Computed values

W_Hf near the a-HfO<sub>2</sub>/a-SiO<sub>2</sub> interface, layer: amorphous HfO<sub>2</sub>, distance from interface 2: 0.3 Å, bonded atoms: 7 O by r2SCAN meta-GGA (remark: one site in one model; the glass itself may hold the carrier; includes a wider rearrangement of the stack; not converged with the cell's size; the same calculation in HSE06 missed its lab check) -> E<sub>t</sub> − E<sub>v</sub> (-2/-3), a-HfO<sub>2</sub> 3.59 eV